First-principles data

formula & space group & case & functional & remark & result \\
\hline
tetragonal (P42/nmc) Hf0.5Zr0.5O2 with In on 12.5% of the cation sites and compensating vacancies on 3.12% of the O sites & - & stress-free, one quasi-random Hf14Zr14In4O62 cell & r²SCAN+rVV10 & - & density 8.135 g/cm^3 \\
Pb-substituted polar orthorhombic Hf0.5Zr0.5O2 with Pb on 9.38% of cation sites and 4.69% of the O sites vacant to compensate it & - & 0 GPa, Zr15Hf14Pb3O61 quasirandom supercell, single configuration & r²SCAN+rVV10 & - & density 8.295 g/cm^3; ω_eff of the polar phonons 286 1/cm \\
solid Cu2(C10H17N2)2 (C10H17N2 has SMILES CC1(C)CC2CC(C)(C)[N-]C2=N1) & - & crystalline molecular solid, Pbca phase, Z = 4 per primitive cell & rev-vdW-DF2 & - & density 1.417 g/cm^3; shortest cell axis length 10.648 Å; second-shortest cell length 11.341 Å; lattice constant along the longest cell axis 17.766 Å; lowest Γ-point optical phonon wavenumber 23 1/cm \\
wurtzite ZnO with Li on 8.33% of the cation sites and B on 8.33% of the cation sites & - & stress-free, one quasi-random Zn40Li4B4O48 cell & r²SCAN+rVV10 & - & density 5.330 g/cm^3; effective polar phonon frequency perpendicular to the c axis 377 1/cm; effective polar optical phonon frequency parallel to the c axis 401 1/cm \\
solid Fe(C5Me5)2 & - & molecular crystal, space group Cmce, 2 formula units per primitive cell & rev-vdW-DF2 & - & density 1.282 g/cm^3; shortest cell axis length 9.892 Å; second-shortest cell length 11.367 Å; lattice constant along the longest cell axis 15.032 Å; lowest Γ-point optical phonon wavenumber 5 1/cm \\
monoclinic P21/c Hf0.5Zr0.5O2 co-doped with Ga (3.12%) and Ta (3.12%) on the cation sublattice & - & 0 GPa, Hf15Zr15GaTaO64 quasirandom supercell, single configuration & r²SCAN+rVV10 & - & density 8.014 g/cm^3; ω_eff of the polar phonons 345 1/cm \\
P42/nmc-phase HfO2 whose cation sites are 3.12% Ba and whose O sites are 1.56% vacant, the vacancies compensating the dopant & - & epitaxially strained to the (111) plane of the polar phase at -3% biaxial strain, in its own lowest-energy orientation, single Hf31BaO63 SQS & r²SCAN+rVV10 & the tetragonal cell is distorted, and is tetragonal only on average & density 10.545 g/cm^3; ω_eff of the polar phonons 275 1/cm \\
a-Cu65N35 & - & generated by melt quenching & PBEsol & some light atoms bonded to each other; partly a metal with trapped N2 molecules; its elements have begun to separate, so it may depend on the cell's size; not fully relaxed; a learned potential made the glass & density 5.80 g/cm^3 \\
wurtzite ZnO with Na on 16.7% of the cation sites and Al on 16.7% of the cation sites & - & stress-free, one quasi-random Zn32Na8Al8O48 cell & r²SCAN+rVV10 & - & density 4.752 g/cm^3; effective polar phonon frequency perpendicular to the c axis 386 1/cm; effective polar optical phonon frequency parallel to the c axis 375 1/cm \\
cerium-doped HfO2 in the polar Pca2_1 phase, Ce on 6.25% of cation sites & - & (001) thin film under +3% biaxial strain, one quasirandom Hf30Ce2O64 supercell & r²SCAN+rVV10 & - & density 9.851 g/cm^3; ω_eff of the polar phonons 266 1/cm \\
polar orthorhombic (Pca21) Hf0.5Zr0.5O2 with Ti on 6.25% of the cation sites & - & (111) film at +2% biaxial strain, one quasi-random Hf15Zr15Ti2O64 cell & r²SCAN+rVV10 & - & density 7.876 g/cm^3; ω_eff of the polar phonons 277 1/cm \\
Al2 Au1 & Fm-3m, #225 & atomic site-swapping disorder, S_LRO = 0.74, versus 1 for the ordered crystal and 0 for random site occupancy & PBEsol & - & density 7.57 g/cm^3; ΔV/V_0 vs. the defect-free crystal with equal site count (uncertainty ≥ 0.5 percentage points) 1.9 % \\
wurtzite AlN with Sc on 41.7% of the cation sites & - & (0001) film at -1% biaxial strain, one quasi-random Al28Sc20N48 cell & r²SCAN+rVV10 & - & density 3.430 g/cm^3; effective polar phonon frequency perpendicular to the c axis 610 1/cm; effective polar optical phonon frequency parallel to the c axis 492 1/cm \\
tetragonal (P42/nmc) Hf0.5Zr0.5O2 & - & clamped to the polar phase's (101) plane at +1% biaxial strain, in its own lowest orientation, one quasi-random Hf16Zr16O64 cell & r²SCAN+rVV10 & - & density 8.265 g/cm^3; ω_eff of the polar phonons 174 1/cm \\
Si2 V1 & P6222, #180 & atomic site-swapping disorder, S_LRO = 0.90, versus 1 for the ordered crystal and 0 for random site occupancy & PBEsol & - & density 4.72 g/cm^3; ΔV/V_0 vs. the defect-free crystal with equal site count (uncertainty ≥ 0.5 percentage points) 0.8 % \\
ZrO2 (polar orthorhombic, No. 29) doped with Lu and Ta on 3.12% and 3.12% of the cation sites respectively & - & 0 GPa, Zr30LuTaO64 quasirandom supercell, single configuration & r²SCAN+rVV10 & - & density 6.303 g/cm^3; ω_eff of the polar phonons 305 1/cm \\
monoclinic P21/c Hf0.5Zr0.5O2 doped with 6.25% Ce on the cation sites & - & epitaxially strained to the (111) plane of the polar phase at +2% biaxial strain, in its own lowest-energy orientation, single Hf15Zr15Ce2O64 SQS & r²SCAN+rVV10 & - & density 8.155 g/cm^3; ω_eff of the polar phonons 330 1/cm \\
wurtzite-type AlN with calcium substituted on 8.33% and hafnium on 8.33% of the cation sites & - & (0001) thin film under -2% biaxial strain, one quasirandom Al40Ca4Hf4N48 supercell & r²SCAN+rVV10 & - & density 4.157 g/cm^3; effective polar phonon frequency perpendicular to the c axis 641 1/cm; effective polar optical phonon frequency parallel to the c axis 567 1/cm \\
polar orthorhombic (Pca21) HfO2 with Ti on 6.25% of the cation sites & - & (111) film at +3% biaxial strain, one quasi-random Hf30Ti2O64 cell & r²SCAN+rVV10 & - & density 9.866 g/cm^3; ω_eff of the polar phonons 255 1/cm \\
amorphous YAl & - & melt-quenched & PBEsol & even the perfect host changes shape in PBEsol, so it may not keep this structure; a learned potential made the glass & density 4.00 g/cm^3; volume change from the Cmcm crystal with as many atoms (uncertain by 0.5 points or more) -2.5 % \\
monoclinic P21/c ZrO2 co-doped with Sr (3.12%) and Ta (6.25%) on the cation sublattice & - & 0 GPa, Zr29Ta2SrO64 quasirandom supercell, single configuration & r²SCAN+rVV10 & - & density 6.095 g/cm^3; ω_eff of the polar phonons 341 1/cm \\
oxygen-deficient tetragonal ZrO2 (P42/nmc), 1.56% of O sites vacant with no charge compensation & - & in its most stable orientation for a coherent match to the (111) plane of the polar polymorph under -2% biaxial strain, Zr32O63 supercell & r²SCAN+rVV10 & - & density 6.122 g/cm^3; ω_eff of the polar phonons 213 1/cm \\
Al1 Co1 & Pm-3m, #221 & random distribution of Co on the Al sublattice, starting from ferromagnetic order, with defects on 24% of aluminum positions, or 11.8 out of 100 sites in the crystal & PBEsol & - & density 7.01 g/cm^3; ΔV/V_0 vs. the defect-free crystal with equal site count (uncertainty ≥ 0.5 percentage points) -1.4 % \\
wurtzite-type AlN with zinc substituted on 8.33% and zirconium on 8.33% of the cation sites & - & (0001) thin film under +3% biaxial strain, one quasirandom Al40Zn4Zr4N48 supercell & r²SCAN+rVV10 & - & density 3.654 g/cm^3; effective polar phonon frequency perpendicular to the c axis 584 1/cm; effective polar optical phonon frequency parallel to the c axis 495 1/cm \\